{"formula": "ordered HfGa1.5Al0.5", "sg": "Cmmm, No. 65", "xc": "r²SCAN", "r²SCAN adsorption energy difference ΔE_H* − ΔE_N* [eV]": 0.91}